First-principles data

Within PBEsol, K2SiF2Cl4 in C2/m is found to have a maximum phonon frequency at Γ (simulation cell) of 811.3 cm^-1.

K2Mg2SbP in P4mm (1 + 1 superlattice) was studied in r2SCAN, where its maximum phonon frequency at Γ (simulation cell) equals 307.5 cm^-1.

Ti6W3Ni2Pd in Immm was studied in SevenNet-l3i5 (machine-learned potential), where its maximum phonon frequency at Γ (simulation cell) equals 243.7 cm^-1 and its mixing energy relative to Ti2WNi and Ti2WPd in the Fm-3m structure equals -0.798 meV atom⁻¹.

Within PET-OMAD-S (machine-learned potential), TiTaWAl in P4mm is found to have a maximum phonon frequency at Γ (simulation cell) of 325.8 cm^-1.

SrSn4Se3S2 in Immm was studied in PBEsol, where its maximum phonon frequency at Γ (simulation cell) equals 223.4 cm^-1.

Within r2SCAN+D3(BJ), PtSeS in P3m1 is found to have a maximum phonon frequency at Γ (simulation cell) of 324.7 cm^-1 and a mixing energy relative to PtS2 and PtSe2 in the P-3m1 structure of 11.00 meV atom⁻¹.

Within SevenNet-l3i5 (machine-learned potential), Pd3NiZn2 in P4/mmm is found to have a maximum phonon frequency at Γ (simulation cell) of 196.9 cm^-1.

Within r2SCAN, Cs2KRbAu2P2 in Pm is found to have a maximum phonon frequency at Γ (simulation cell) of 302.8 cm^-1 and a mixing energy relative to CsRbAuP and CsKAuP in the P21/m structure of 1.332 meV atom⁻¹.

Within r2SCAN, Ba2SbAs3Bi2 in P1 is found to have a maximum phonon frequency at Γ (simulation cell) of 224.1 cm^-1 and a mixing energy relative to BaAs2Bi and BaSb2Bi in the C2/m structure of 4.017 meV atom⁻¹.

Ta2Al3Sn in Fmmm was studied in PET-OMat-S (machine-learned potential), where its maximum phonon frequency at Γ (simulation cell) equals 345.7 cm^-1.

zinc-blende MgTe was studied in LDA, where its maximum phonon frequency at Γ (simulation cell) equals 286.7 cm^-1.

K3RbSnGeAs4 in P1 was studied in HSE06, where its maximum phonon frequency at Γ (simulation cell) equals 256.9 cm^-1 and its mixing energy relative to K3RbGe2As4 and K3RbSn2As4 in the Cm structure equals 4.557 meV atom⁻¹.

Within HSE06, Li4Si2SeS5 in P1 is found to have a maximum phonon frequency at Γ (simulation cell) of 597.3 cm^-1 and a mixing energy relative to Li2SiSe3 and Li2SiS3 in the Cc structure of -3.887 meV atom⁻¹.

Within SevenNet-0 (machine-learned potential), SrCaZn2Te2O10 in C2 is found to have a maximum phonon frequency at Γ (simulation cell) of 736.6 cm^-1.

Within PBEsol, KSbO2 in C2/c is found to have a maximum phonon frequency at Γ (simulation cell) of 585.1 cm^-1.

Be4S3O in Amm2 was studied in MACE-MPA-0 (machine-learned potential), where its maximum phonon frequency at Γ (simulation cell) equals 641.5 cm^-1.